DFT results

non-crystalline In-Zn oxide of metal composition In:Zn = 1:2, Zn atom (bonded to 4 O; to 5 O without the defect; 3.25 Å from the defect) at interstitial H (charge -1; as a hydroxyl; nearest metals Zn at 2.7 Å, In at 2.7 Å, Zn at 2.8 Å, Zn at 3.1 Å and Zn at 3.1 Å) | HSE06 on r²SCAN geometries (remark: such values missed their lab check; a learned potential made the glass; it may ionize in a larger cell; metals trap two of the electrons, and in HSE06 such forms are almost never as stable as charge +1; includes a lasting rearrangement of the glass) | ⁶⁷Zn C_Q: 34.7 MHz
non-crystalline Ga-Zn oxide of metal composition Ga:Zn = 1:5, Zn atom (neighbours O at 1.91, 2.02 and 2.03 Å; H at 1.70 Å; nearest metal Zn at 2.79 Å; 1.7 Å from the defect) at an O vacancy holding two H (charge 0; as two H on metals; the missing O was bonded to 1 Ga and 3 Zn; nearest metals Ga at 1.8 Å, Zn at 2.0 Å, Zn at 2.7 Å, Zn at 2.8 Å and Zn at 3.1 Å) | LAK on r²SCAN geometries (remark: such values missed their lab check; a learned potential made the glass) | ⁶⁷Zn C_Q: 18.6 MHz | quadrupole asymmetry parameter η: 0.68
non-crystalline Ga-Zn oxide of metal composition Ga:Zn = 1:2, Zn atom (bonded to 5 O; to 4 O without the defect; 2.49 Å from the defect) at interstitial H (charge -1; as a hydroxyl; nearest metals Zn at 2.5 Å, Zn at 2.6 Å, Ga at 2.7 Å, Zn at 2.7 Å and Ga at 2.7 Å) | HSE06 on r²SCAN geometries (remark: such values missed their lab check; a learned potential made the glass; metals trap two of the electrons, and in HSE06 such forms are almost never as stable as charge +1; includes a lasting rearrangement of the glass) | ⁶⁷Zn C_Q: -27.5 MHz
non-crystalline Ga-Zn oxide of metal composition Ga:Zn = 1:1, Zn atom (bonded to 3 O and 1 H; to 4 O without the defect; 1.69 Å from the defect) at interstitial H (charge -1; as H on metal; nearest metals Zn at 1.6 Å, Zn at 1.7 Å, Ga at 3.2 Å, Ga at 3.2 Å and Ga at 3.5 Å) | r²SCAN (remark: such values missed their lab check; a learned potential made the glass; usually not the lowest form at this charge; includes a lasting rearrangement of the glass) | ⁶⁷Zn C_Q: 10.6 MHz | quadrupole asymmetry parameter η: 0.68
non-crystalline Ga-Zn oxide of metal composition Ga:Zn = 2:1, Zn atom (bonded to 4 O; 4.00 Å from the defect) at interstitial H (charge -1; as a hydroxyl; nearest metals Ga at 2.5 Å, Ga at 2.7 Å, Ga at 3.1 Å, Ga at 3.3 Å and Ga at 3.3 Å) | HSE06 on r²SCAN geometries (remark: such values missed their lab check; a learned potential made the glass; metals trap two of the electrons; includes a lasting rearrangement of the glass) | ⁶⁷Zn C_Q: -18.0 MHz
amorphous multicomponent oxide with In, Ga and Zn cations in a mole ratio of 5:1:6, Zn atom (bonded to 4 O; 3.78 Å from the defect) at an O vacancy (charge +2; the missing O was bonded to 2 In and 1 Ga; nearest metals Ga at 1.8 Å, In at 2.4 Å, In at 2.6 Å, Zn at 3.2 Å and In at 3.5 Å) | r²SCAN (remark: such values missed their lab check; a learned potential made the glass) | ⁶⁷Zn C_Q: -18.9 MHz | quadrupole asymmetry parameter η: 0.69
amorphous In-Zn oxide (In:Zn = 1:5), Zn atom (bonded to 4 O; 3.50 Å from the defect) at an O vacancy holding one H (charge -1; as H on metal; the missing O was bonded to 4 Zn; nearest metals Zn at 1.7 Å, Zn at 1.8 Å, Zn at 1.9 Å, Zn at 2.1 Å and Zn at 3.2 Å) | HSE06 on r²SCAN geometries (remark: such values missed their lab check; a learned potential made the glass; it may ionize in a larger cell; metals trap two of the electrons, and in HSE06 such forms are almost never as stable as charge +1; the sign means little, as η is near 1) | ⁶⁷Zn C_Q: 12.9 MHz
amorphous multicomponent oxide with In, Ga and Zn cations in a mole ratio of 2:1:3, Zn atom (with a share of the trapped electrons; neighbours O at 2.00, 2.02 and 2.03 Å; nearest metal In at 2.58 Å; 2.36 Å from the defect) at interstitial H (charge -1; as a hydroxyl; nearest metals Zn at 2.4 Å, Ga at 2.4 Å, Zn at 2.4 Å, Zn at 2.7 Å and Ga at 3.1 Å) | LAK on r²SCAN geometries (remark: such values missed their lab check; a learned potential made the glass; it may ionize in a larger cell; metals trap two of the electrons, and in HSE06 such forms are almost never as stable as charge +1) | ⁶⁷Zn C_Q: 31.4 MHz | quadrupole asymmetry parameter η: 0.07
amorphous multicomponent oxide with In, Ga and Zn cations in a mole ratio of 2:1:2, Zn atom (bonded to 5 O; to 4 O without the defect; 2.71 Å from the defect) at an O vacancy holding one H (charge -1; as H on metal; the missing O was bonded to 2 In and 2 Zn; nearest metals In at 2.0 Å, Zn at 2.0 Å, In at 2.1 Å, Zn at 2.3 Å and Ga at 3.4 Å) | HSE06 on r²SCAN geometries (remark: such values missed their lab check; a learned potential made the glass; it may ionize in a larger cell; metals trap two of the electrons, and in HSE06 such forms are almost never as stable as charge +1) | ⁶⁷Zn C_Q: 11.5 MHz
non-crystalline In-Zn oxide of metal composition In:Zn = 1:3, Zn atom (bonded to 4 O at 1.92 to 2.02 Å) (the higher in coupling of 2 such), defect-free, quenched sample 6 | r²SCAN with semicore states (remark: such values missed their lab check; a learned potential made the glass; the sign means little, as η is near 1) | ⁶⁷Zn C_Q: 12.0 MHz
amorphous In-Zn oxide (In:Zn = 1:1), Zn atom (bonded to 4 O at 1.87 to 2.11 Å), defect-free, quenched sample 7 | r²SCAN with semicore states (remark: such values missed their lab check; a learned potential made the glass) | ⁶⁷Zn C_Q: 37.0 MHz
amorphous In-Ga-Zn oxide (In:Ga:Zn = 1:1:4), Zn atom (bonded to 4 O at 1.95 to 2.02 Å), defect-free, quenched sample 5 | r²SCAN with semicore states (remark: such values missed their lab check; a learned potential made the glass) | ⁶⁷Zn C_Q: -9.6 MHz
amorphous In-Ga-Zn oxide (In:Ga:Zn = 3:2:1), Zn atom (bonded to 4 O; to 5 O without the defect; 2.53 Å from the defect) at an O vacancy (charge +2; the missing O was bonded to 2 In, 1 Ga and 1 Zn; nearest metals In at 2.5 Å, Zn at 2.5 Å, In at 2.6 Å, Ga at 3.1 Å and Ga at 3.1 Å) | HSE06 on r²SCAN geometries (remark: such values missed their lab check; a learned potential made the glass) | ⁶⁷Zn C_Q: -33.4 MHz
non-crystalline Ga-Zn oxide of metal composition Ga:Zn = 5:1, Zn atom (bonded to 4 O; 3.94 Å from the defect) at interstitial H (charge -1; as a hydroxyl; nearest metals Ga at 2.4 Å, Ga at 2.5 Å, Ga at 2.9 Å, Ga at 3.0 Å and Ga at 3.2 Å) | HSE06 on r²SCAN geometries (remark: such values missed their lab check; a learned potential made the glass; metals trap two of the electrons; includes a lasting rearrangement of the glass) | ⁶⁷Zn C_Q: -27.7 MHz
amorphous multicomponent oxide with In, Ga and Zn cations in a mole ratio of 1:1:2, Zn atom (bonded to 4 O at 1.93 to 2.06 Å), defect-free, quenched sample 7 | LAK on r²SCAN geometries (remark: such values missed their lab check; a learned potential made the glass) | ⁶⁷Zn C_Q: 15.8 MHz
amorphous multicomponent oxide with In, Ga and Zn cations in a mole ratio of 1:3:6, Zn atom (bonded to 4 O; 3.04 Å from the defect) at interstitial H (charge +1; as a hydroxyl; nearest metals Ga at 2.5 Å, Zn at 2.6 Å, In at 3.0 Å, Zn at 3.0 Å and Zn at 3.1 Å) | HSE06 on r²SCAN geometries (remark: such values missed their lab check; a learned potential made the glass) | ⁶⁷Zn C_Q: -25.2 MHz